[PBEsol] ordered Hf0.5Zr0.5SnO4 (space group P-1): mass density = 7.095 g/cm³, average nearest-neighbour interatomic distance = 2.065 Å, lattice parameter a = 4.800 Å, cell parameter along the b axis = 5.769 Å, cell parameter along the c axis = 5.792 Å, Zr–neighbour distance averaged over the 6 closest atoms = 2.093 Å
[PBEsol] HfZrGe2O8 (space group Pm): mass density = 6.669 g/cm³, average nearest-neighbour interatomic distance = 1.841 Å, lattice parameter a = 5.473 Å, cell parameter along the b axis = 3.637 Å, cell parameter along the c axis = 6.913 Å, angle β between the conventional lattice vectors a and c = 100.7 degrees
[PBE] ordered InAs0.25P0.25Sb0.5 (space group Pm): mass density = 5.240 g/cm³, average nearest-neighbour interatomic distance = 2.682 Å, lattice parameter a = 6.320 Å, cell parameter along the b axis = 4.496 Å, cell parameter along the c axis = 9.019 Å, angle β between the conventional lattice vectors a and c = 90.03 degrees
[PBEsol] Fe9In2GeC3 (space group P-3m1): mass density = 8.631 g/cm³, average nearest-neighbour interatomic distance = 2.041 Å, lattice parameter a = 5.367 Å, cell parameter along the c axis = 6.486 Å, In–neighbour distance averaged over the 12 closest atoms = 2.701 Å, Ge–neighbour distance averaged over the 12 closest atoms = 2.619 Å